chalcopyrite silver selenogallate (I-42d), temperature: 300, doping: 20
functional: r²SCAN
n-type power factor anisotropy at 300 K (best-axis peak over worst-axis value at the same doping): 1.1
Fermi surface complexity factor at 300 K for a hole concentration of 10²⁰ cm⁻³: 1.7
p-type power factor anisotropy at 300 K (best-axis peak over worst-axis value at the same doping): 1.4